Calculated properties

InGaZnO₄ in a low-density amorphous state at 5.53 g/cm³, Zn atom (bonded to 4 O at 1.91 to 2.06 Å), pristine structure from quench run 6 by r²SCAN (remark: such values missed their lab check; a learned potential made the glass) => ⁶⁷Zn quadrupole coupling C_Q (eQV_zz/h) -23.7 MHz, electric-field-gradient (EFG) asymmetry η 0.13